Calculated properties

With r2SCAN+D3(BJ)-ATM, we obtain for a neutral V-on-Ta antisite in Ta2Nb2VN5 [P-6m2] (40-atom cell) a density of states within about 0.4 eV of the Fermi level of 0.120 states/eV per atom.